Computed values

* amorphous HfO2 with 6.7 OH/nm², reaction O-H* + RuO4 → O-RuO3(OH)*, 1.19 nm² surface unit cell, gas-phase pressure of 10 Pa: transition-state theory on optB88-vdW//r²SCAN+rVV10 (remark: r2SCAN+rVV10 missed its lab check on sticking probabilities; a structure isn't fully relaxed; one patch of a glass that a learned potential made) Arrhenius activation energy of the reaction from the adsorbed state at 250 °C 1.30 eV, base-10 logarithm of the unimolecular rate constant from the adsorbed state in s⁻¹ at 250 °C -1.1, base-10 logarithm of the per-site forward rate in s⁻¹ at 250 °C, assuming no reverse reaction -5.5
* cubic indium oxide, N replacing O (N_{O}), charge 0, spin 1/2, about C1 symmetry, nucleus: In with 1 N at 2.13 Å and 5 O at 2.17 to 2.25 Å, 2.13 Å from the atom with the most spin: HSE ¹¹⁵In nuclear quadrupole coupling constant -200 MHz, EFG asymmetry (Vxx − Vyy)/Vzz 0.52, Voronoi atomic spin population ρ -0.007 electrons, net s-electron spin within the atom's projector augmented-wave sphere -0.007 electrons, local p-channel spin population (PAW-sphere projection) -0.006 electrons, atomic d spin population ρd (PAW sphere) 0.002 electrons
* gallium nitride (GaN), Fe replacing Ga (Fe_{Ga}), q = +1, S = 4/2, n_def = 1×10²⁰ cm⁻³, without phonon–carrier scattering, orientational average: PBEsol (partly with r²SCAN force constants) + T-matrix and Boltzmann transport (remark: the same calculation in r2SCAN missed its lab check on dopants that give free carriers; the defect's scattering is probably a little low; leaves out scattering by the defect's spin or reorientation; from a small supercell, whose images affect the defect strongly; sensitive to a small gap between the defect's levels) phonon heat conductivity at a temperature of 200 K 155 W m-1 K-1, phonon heat conductivity at a temperature of 400 K 88.4 W m-1 K-1, phonon heat conductivity at a temperature of 600 K 63.5 W m-1 K-1
* wurtzite AlN (P63mc), Mg on Al's site next to interstitial H, in its lowest form at each charge: HSEsol (remark: not checked against measurements) defect relaxation volume in charge state +1 at EF = E_VBM 7.1 Å3, relaxation volume in charge state +1 with the Fermi level at the conduction band minimum 14.0 Å3, dE_f/dε_∥ ((001) biaxial strain, tension positive, charge state +1, EF = E_VBM) -89 meV/%, minimum ∂E_form/∂ε over orientations, uniaxial tension along [100] with lateral relaxation, charge state +1, Fermi level at Ev -57 meV/%, strain coefficient of the formation energy (tension positive) for uniaxial loading along [100] with free lateral relaxation, most positive over orientations, charge +1, Fermi level at EV -19 meV/%
* amorphous InGaZnO4 with a low mass density of 5.53 g cm⁻³, O atom (bonded to 2 Ga and 1 Zn; 3.43 Å from the defect) at an O vacancy holding one H (charge +1; as H on metal; the missing O was bonded to 2 In and 1 Ga; nearest metals In at 2.0 Å, In at 2.2 Å, Ga at 2.9 Å, Ga at 3.1 Å and Zn at 3.2 Å): r²SCAN (remark: such values missed their lab check; a learned potential made the glass) oxygen-17 quadrupolar coupling C_Q -5.10 MHz, electric-field-gradient (EFG) asymmetry η 0.73
* trisilylamine adsorbed on bare Ge(100), with buckled dimers (p(2×2)), not dissociated, surface concentration 0.78E14 cm-2: ωB97M-V//r²SCAN+rVV10 (remark: the same calculation in r2SCAN+rVV10 missed its lab check; at best metastable, as a reacted form is lower in r2SCAN+rVV10) adsorption energy, defined as E(adsorbate/surface) − E(surface) − E(free adsorbate) -1.04 eV
* rutile TiO2 (P42/mnm), vacancy of O next to a vacancy of Ti, charge -1, spin 1/2, about C1 symmetry, nucleus: O with 2 Ti at 1.98 to 2.01 Å, with the most spin: PBEsol on HSE06 geometries (remark: this charge is never the stable one) ¹⁷O A_iso -21.2 MHz, ¹⁷O anisotropic hfi parameter (A∥ − a)/2 -92.0 MHz, eQV_zz/h at the ¹⁷O nucleus -9.71 MHz, Voronoi atomic spin population ρ 0.647 electrons
* Ir(111) (clean surface), surface Ir atom (bonded to 9 Ir, and to Cl and Zr of the adsorbate; 0.1 Å above the adsorbate-free surface's top heavy atom) beside intact adsorbed ZrCl4, areal coverage of 0.98 per square nanometer: r²SCAN ΔSCF on r²SCAN+rVV10 geometries (remark: its lab check passed, but had no case like this) Ir 4f7/2 binding energy (referenced to the Fermi level, calibrated to one measured line) 60.52 eV, Ir 4f7/2 relative binding energy (substrate line set to zero) -0.29 eV, initial-state Ir 4f7/2 chemical shift referenced to the substrate signal -0.33 eV, final-state component of the Ir 4f7/2 CLS (referenced to the substrate line) 0.04 eV
* amorphous SiO2 after drying, with 1.4 free OH/nm² and exposed, strained Si centers, W atom (in F5W; bonded to 5 F, and to O of the surface) of reacted WF6 (split into F5W (on O) and F (on Si)), areal coverage of 0.69 per square nanometer: r²SCAN on r²SCAN+rVV10 geometries (remark: one small patch, and a learned potential made the glass; the surface is metastable, as it has a lower form; other products may be lower; less sure, as electrons probably drifted into a level that the hole pulls down) final-state Bader charge of W, including the core-hole charge 3.21 e, ΔN_Bader of the adsorbate (core-hole state minus ground state, overestimates charge transfer) 0.48
* nickel monosilicide (NiSi) (Pnma, No. 62), freestanding 1.34-nm-thick (010)-oriented thin film, 8 monolayers, 300 K, transport along [100]: r²SCAN (remark: not checked against measurements) Sharvin conductance per unit width 10.3 G₀/nm, conductance per unit cross-section in the ballistic limit 0.598 ×10¹⁵ S/m², area-normalized ballistic conductance relative to bulk 0.924, relative conductivity σ/σ_bulk (constant-τ approximation, same τ for both) 0.656
* zinc-blende GaAs (F-43m), interstitial P, in the lowest form on its migration path: GGA-PBEsol (remark: the same calculation in r2SCAN missed its lab check) defect relaxation volume in charge state -1 at EF = E_VBM 22.2 Å3, relaxation volume in charge state -1 with the Fermi level at the conduction band minimum 5.0 Å3
* O interstitial at the coincidence-lattice interface between Si-terminated CoSi2(111) and Ru(0001), one solute atom per 0.86 nm², with Ru strained 2% and 2% to fit a 7:13 surface-cell match at 5.2° rotation: GGA-PBEsol (remark: the same calculation in r2SCAN missed its lab check; an idealized interface, with no sites tried inside the Ru; the conductor would break within itself first) Rice-Wang embrittlement energy per solute atom, signed negative for embrittlers and positive for cohesion enhancers, solute ending up on the CoSi2 fracture surface -0.85 eV
* isolated neutral Si–Pt atom pair, Φ = V/VC, with VC the bare-nucleus Coulomb repulsion, lowest electronic state found: scalar-relativistic r²SCAN (remark: not checked against measurements) screening function at an interatomic distance of 0.25 Å 0.162, screening function at an interatomic distance of 0.3 Å 0.124, screening function at an interatomic distance of 0.35 Å 0.0973, screening function at an interatomic distance of 0.4 Å 0.0774, screening function at an interatomic distance of 0.45 Å 0.0618, screening function at an interatomic distance of 0.5 Å 0.0497
* F in place of one Si atom 1.9 Å below the Co/Si-terminated CoSi2(110) surface: rev-vdW-DF2 (remark: this method missed its lab check on pure metals; metastable, as the impurity lies over 1 eV lower away from the site) F-for-Si substitutional energy with μ(F) = E(HF, gas) − ½E(H2, gas) and μ(Si) = E(solid Si) per atom 3.18 eV, segregation energy ΔE_seg referenced to a like site 3.8 Å beneath the surface (negative values favour this site) 0.36 eV
* reaction MoCp(NO)* → Mo(NO)* + (Cp)* on Mo(111): harmonic transition-state theory on RPBE//rev-vdW-DF2 (remark: a reactant or product has no intact minimum) log10 of the reverse rate constant in s⁻¹ at 300 °C, per site at unit coverages 5.7
* silicon (Si), N-Sn pair (N_{i}–Sn_{Si}), charge -1, Cs symmetry, local vibrational mode: the 2nd highest of 3: r²SCAN harmonic wavenumber shift Δν for ¹⁵N-for-¹⁴N substitution at the defect's nitrogen atom -19.1 cm-1, ²⁸Si→³⁰Si isotope shift of the harmonic frequency for one Si atom 1.75 Å from the defect's N -4.5 cm-1
* Mn at the Cu(111)/β-Si3N4(0001) coincidence interface, Γ = 1/0.50 atoms/nm², 9:1 interface supercell, twisted by 0°, Si3N4 lattice strained -0.3% and -0.3%: r²SCAN (remark: this method missed its lab check; an idealized interface, with no sites tried inside the Si3N4; the conductor would break within itself first; the fracture surfaces are metastable) Rice-Wang change in work of separation per solute atom, solute on the Cu fracture surface (negative if embrittling) 0.23 eV, change in work of separation per unit area (solute on the Cu fracture surface) 0.07 J m⁻²
* pseudomorphic Re on Al(110), 2 monolayers: r²SCAN+rVV10 work function (WF) 4.99 eV, nearest-neighbour distance between first-layer atoms and substrate Al atoms 2.72 angstrom, absolute value of the Hirshfeld-projected spin moment per atom, top layer 0.00 μ_B, d-band center of the topmost atomic layer (EF = 0) -0.60 eV
* 4H-silicon carbide (P6_3mc, No. 186), Ga-F pair (Ga_{Si}–F_{C}), 4H polytype, charge 0, Cs symmetry, local vibrational mode: the only one, mainly a stretch of Si-F, in a phonon gap: RPBE at r²SCAN's lattice (remark: its lab check passed, but had no case like this) harmonic vibrational frequency 665 cm-1
* cobalt (Co) (P6_3/mmc, No. 194), randomly distributed C interstitials, c = 3.1/100 per lattice site, FM starting guess: GGA-PBEsol atomic RMSD from ideal lattice sites 0.05 angstrom, largest principal strain against the perfect crystal at equal volume (in any cell, uncertain by up to 2 points) 0.1 %, average interstitial–Co coordination number 6
* amorphous indium gallium zinc oxide with an atomic ratio of In:Ga:Zn = 2:2:1, Zn atom (bonded to 4 O; 2.58 Å from the defect) at interstitial H (charge +1; as a hydroxyl; nearest metals Ga at 2.4 Å, Zn at 2.6 Å, In at 2.7 Å, Ga at 2.8 Å and In at 2.9 Å): r²SCAN (remark: not checked against measurements; a learned potential made the glass; without the cell's charged background, about 0.2 eV higher per unit of positive charge; with the core hole its sign may differ) initial-state chemical shift of the Zn 1s binding energy from its mean in the defect-free film 0.23 eV, initial-state ΔBE(Zn 1s) vs. the same atom without the defect 0.48 eV
* gas-phase reaction MoO2I2 → MoOI2 + O: r²SCAN-D4//PBE0-D3(BJ) (remark: not checked against measurements) enthalpy of bond dissociation at 298 K 618.9 kJ mol⁻¹
* H atom elimination from ScH2(OH) upon gas-phase electron capture to leave the ScH(OH)⁻ anion: CCSD(T)//ωB97X-D3(BJ) (remark: not checked against measurements; spin-contaminated) reaction threshold energy from thermochemistry at 0 K 2.39 eV
* gas-phase reaction Rh(dmap)3 + H2 → RhH(dmap)2 + Hdmap, dmap: 1-dimethylamino-2-propoxo: ωB97M(2)//PBE0-D3(BJ) (remark: not checked against measurements) molar enthalpy of reaction, Δ_rH_m, at 298 K -5.4 kJ mol⁻¹